First-principles data

ZrTaSe2Te2 [C2/m] was studied in BEEF-vdW, where its density of states N(E) averaged over approximately E_F ± 0.4 eV equals 0.413 states/eV per atom.